{"formula": "orthorhombic La₂Pd₂Ga₄SiGe", "sg": "Pmm2", "case": "1 + 1 superlattice", "xc": "vdW-DF-C09", "remark": "doubtful: it includes the strain energy of another functional's geometry", "heat of formation [eV/atom]": -0.74}